formula & symmetry & case & functional & remark & result \\
\hline
Co₂MoTi₃ & P4/mmm, tetragonal & - & HSE & - & D(E) averaged from about 0.4 eV below to about 0.4 eV above E_F 0.581 states/eV per atom \\
AgPtSc & P4/nmm, tetragonal & - & PET-MAD-S 1.6 (machine-learned potential) & - & formation energy from the elements -0.78 eV atom⁻¹ \\
Cu₂Ge₃Sr₃ & Cmcm, orthorhombic & neutral vacant strontium site (9-fold site), periodic cell with 32 atoms & HSE & - & D(E) averaged from about 0.4 eV below to about 0.4 eV above E_F 0.372 states/eV per atom \\
Zr3V2C5 & R-3m & Ti substituting for Zr (site 2 of 2), 1 in 12 & r2SCAN+SOC & doubtful: it includes the strain energy of another functional's geometry & substitution energy E_sub 0.00 eV \\
Rh₃V₂(001) slab & Immm, orthorhombic & 13.7 Å thick & r²SCAN & - & surface formation energy 2.25 J/m^2 \\
Pb₄SSe₄Sn(110) slab & C2/m, monoclinic & 8.1 Å thick & GGA-PBEsol & - & surface formation energy 0.44 J/m^2 \\
KBa2BiO5 & Immm & - & GGA-PBEsol & - & bulk elastic modulus 75 GPa \\
vanadium dioxide & C2/m, monoclinic & - & r²SCAN & - & D(E) averaged from about 0.4 eV below to about 0.4 eV above E_F 0.390 states/eV per atom; spin polarization P close to the Fermi level 99.73 %; Hill shear modulus 70.20 GPa; modulus of elasticity (Hill average) 183.3 GPa; maximum local spin moment 1.239 Bohr magnetons; VRH Poisson's ratio 0.305 \\